compound & symmetry & system & theory & remark & substitutional energy [eV] \\
\hline
Zr5Ga3 & P63/mcm & Hf substituting for Zr (8-fold site), 1 in 20 & PBEsol & - & 0.13 \\
bismuth platinate & Fd-3m & Cr$_{Pt}$, 1 in every 8 substituted & r2SCAN+rVV10 & - & -4.35 \\
wurtzite-stannite HgCu$_2$GeS$_4$ & - & Ga$_{Ge}$, 1 in every 4 substituted & HSE06 & - & -0.18 \\
Pd$_4$Zr$_3$ & R-3 & Li$_{Pd}$ (site 2 of 3), 1 in every 16 substituted & MACE-MPA-0 (machine-learned potential) & - & 1.01 \\
AlGa$_5$P$_2$Sb$_4$ & P3m1 & Cd$_{Al}$, 1 in every 4 substituted & PET-OMat-S+D3(BJ) (machine-learned potential) & - & 0.66 \\
Al$_2$Ru & Fddd & Tc$_{Ru}$, 1 in every 8 substituted & PBEsol & - & 0.92 \\
Ni$_4$TiZr$_2$Sb$_4$ & I-42m & Pb$_{Sb}$ (site 1 of 2), 1 in every 12 substituted & optB86b-vdW & doubtful: it includes the strain energy of another functional's geometry & 1.55 \\
Al$_3$Ag$_4$MgCa$_2$ & P-4m2 & Ga$_{Mg}$, 1 in every 4 substituted & HSE06 & doubtful & 0.03 \\
MgPtSn & P-62m & Al substituting for Pt (next to 3 Mg and 6 Sn), 1 in 9 & PBEsol & doubtful & 2.18 \\
CdMgSi$_2$P$_4$ & I-4 & B$_{Si}$ (site 1 of 2), 1 in every 8 substituted & HSE06 & doubtful: it includes the strain energy of another functional's geometry & 2.08 \\
CdBeGeO$_4$ & I-4 & In$_{Ge}$, 1 in every 5 substituted & r2SCAN & - & 3.74 \\
θ-Ga$_2$Cu & - & Ni$_{Cu}$, 1 in every 8 substituted & MACE-MPA-0 (machine-learned potential) & - & -0.68 \\
Ir$_4$BaSi$_4$ & I4/m & Al$_{Si}$, 1 in every 12 substituted & HSE06 & - & 0.10 \\
Ga$_2$RuHf$_6$ & P-62m & Ge$_{Ga}$, 1 in every 6 substituted & r2SCAN & - & -0.58 \\
cobalt distannide & I4/mcm & Ti$_{Sn}$, 1 in every 16 substituted & r2SCAN & - & -0.84 \\
magnesium dititanate & C2/c & Bi$_{Ti}$, 1 in every 12 substituted & PBEsol & - & 7.43 \\